Simulation summary

[PBEsol] wurtzite AlN with Sc on 4.17% of the cation sites, stress-free, one quasi-random Al46Sc2N48 cell, uniform polarization reversal through the layered hexagonal structure (remark: not checked against measurements): polarisation switching barrier = 172.6 meV per formula unit, relative energy of the reversed state (initial state = 0, dopants not redistributed) = 0.0 meV per formula unit
[r2SCAN] vacancy-compensated Y-doped Pca2₁ Hf0.5Zr0.5O2, Y on 6.25% of cation sites and vacancies on 1.56% of O sites, (001) film, in-plane biaxial strain -3%, a single quasi-random Hf15Zr15Y2O63 configuration, best (lowest) unconstrained path found for reversing P in 32 f.u. (remark: not checked against measurements; the path passes a structure below both polar states): polarisation switching barrier = 24.8 meV per formula unit
[LDA] polar orthorhombic (Pca21) Hf0.5Zr0.5O2 with Ca on 3.12% of the cation sites and compensating vacancies on 1.56% of the O sites, (001) film at +1% biaxial strain, one quasi-random Zr16Hf15CaO63 cell, uniform polarization reversal with oxygen crossing the cation planes, through Pbcm (remark: not checked against measurements): polarisation switching barrier = 148.4 meV per formula unit, relative energy of the reversed state (initial state = 0, dopants not redistributed) = 0.5 meV per formula unit, ferroelectric polarization Ps along c, half of the total reversal 2P_s = 66.0 μC/cm2
[r2SCAN] vacancy-compensated Ca-doped Pca2₁ HfO2, Ca on 3.12% of cation sites and vacancies on 1.56% of O sites, (001) film, in-plane biaxial strain -3%, a single quasi-random Hf31CaO63 configuration, best (lowest) unconstrained path found for reversing P in 32 f.u. (remark: not checked against measurements; the path passes a structure below both polar states): polarisation switching barrier = 26.2 meV per formula unit